Calculated properties

Cr1 Fr1 Se2(112̄0) [R3̄m, #166], 7.7 Å thick layer; HISS; calculated band gap 1.40 eV